Calculated properties

| compound | case | theory | remark | result |
|---|---|---|---|---|
| gas-phase reaction TiCl3(OiPr) → TiCl2(OiPr) + Cl | - | PBE0-D3(BJ) | - | bond strength as the dissociation enthalpy at T = 298 K 386.8 kJ mol⁻¹; entropy of reaction at 298 K and 1 bar 146 J/(mol K) |
| gas-phase reaction LaCp2Br → LaCp2 + Br | - | CCSD(T)//PBE0-D3(BJ) | not checked against measurements; a large T1 diagnostic | bond strength as the dissociation enthalpy at T = 298 K 471.1 kJ mol⁻¹ |
| the gas-phase reaction Ir(hfac)(C2H4)2 → Ir(C2H4)2 + hfac | hfac: hexafluoroacetylacetonato | CCSD(T)//PBE0-D3(BJ) | not checked against measurements | bond strength as the dissociation enthalpy at T = 298 K 403.0 kJ mol⁻¹ |
| the gas-phase reaction MoF5(OiPr) → MoF5 + OiPr | - | ωB97M(2)//PBE0-D3(BJ) | not checked against measurements | bond strength as the dissociation enthalpy at T = 298 K 289.8 kJ mol⁻¹ |
| gas-phase reaction Al(NiPr2)3 → Al(NiPr2)2 + NiPr2 | - | ωB97M(2)//PBE0-D3(BJ) | not checked against measurements | bond strength as the dissociation enthalpy at T = 298 K 368.3 kJ mol⁻¹ |
| gas-phase reaction Sn(NH2)3(NMe2) → Sn(NH2)2(NMe2) + NH2 | - | PBE0-D3(BJ) | not checked against measurements | bond strength as the dissociation enthalpy at T = 298 K 281.8 kJ mol⁻¹; entropy of reaction at 298 K and 1 bar 167 J/(mol K) |
| gas-phase reaction TaCl(OH)4 → TaCl(OH)3 + OH | - | r2SCAN-D4//PBE0-D3(BJ) | not checked against measurements | bond strength as the dissociation enthalpy at T = 298 K 465.2 kJ mol⁻¹ |
| gas-phase reaction SiCpH3 → SiCpH2 + H | - | CCSD(T)//PBE0-D3(BJ) | - | bond strength as the dissociation enthalpy at T = 298 K 384.1 kJ mol⁻¹ |
| gas-phase reaction B(iBu)Cl2 → BCl2 + iBu | - | ωB97M-V//PBE0-D3(BJ) | not checked against measurements | bond strength as the dissociation enthalpy at T = 298 K 441.7 kJ mol⁻¹; G(products) − G(reactants) at 298 K and 1 bar 386 kJ mol⁻¹; G(products) − G(reactants) at 500 K and 1 bar 346 kJ mol⁻¹; G(products) − G(reactants) at 700 K and 1 bar 306 kJ mol⁻¹ |
| gas-phase reaction CH3I → CH2I + H | - | PBE0-D3(BJ) | - | bond strength as the dissociation enthalpy at T = 298 K 407.8 kJ mol⁻¹; entropy of reaction at 298 K and 1 bar 127 J/(mol K) |
| gas-phase reaction RhBr2 → RhBr + Br | - | CCSD(T)//PBE0-D3(BJ) | not checked against measurements; spin-orbit coupling is treated only roughly; the program warned about an electronic state | bond strength as the dissociation enthalpy at T = 298 K 201.4 kJ mol⁻¹ |
| gas-phase reaction BH2(NEtMe) → BH(NEtMe) + H | - | PBE0-D3(BJ) | not checked against measurements | bond strength as the dissociation enthalpy at T = 298 K 426.1 kJ mol⁻¹; entropy of reaction at 298 K and 1 bar 119 J/(mol K) |
| gas-phase reaction Ru(allyl)2(cod) → Ru(allyl)(cod) + allyl | cod: 1,5-cyclooctadiene | r2SCAN-D4//PBE0-D3(BJ) | not checked against measurements | bond strength as the dissociation enthalpy at T = 298 K 221.3 kJ mol⁻¹ |
| gas-phase reaction GeF4(C2H4) → GeF4 + C2H4 | - | ωB97M-V//PBE0-D3(BJ) | not checked against measurements; a ligand is only loosely held | bond strength as the dissociation enthalpy at T = 298 K 9.7 kJ mol⁻¹; G(products) − G(reactants) at 298 K and 1 bar -20 kJ mol⁻¹; G(products) − G(reactants) at 500 K and 1 bar -44 kJ mol⁻¹; G(products) − G(reactants) at 700 K and 1 bar -67 kJ mol⁻¹ |
| gas-phase reaction AlF3(NCMe) → AlF3 + MeCN | NCMe: acetonitrile | ωB97M(2)//PBE0-D3(BJ) | this method missed its lab check | bond strength as the dissociation enthalpy at T = 298 K 127.7 kJ mol⁻¹ |
| the gas-phase reaction MoCl5(NEt2) → MoCl5 + NEt2 | - | CCSD(T)//PBE0-D3(BJ) | not checked against measurements | bond strength as the dissociation enthalpy at T = 298 K 162.3 kJ mol⁻¹ |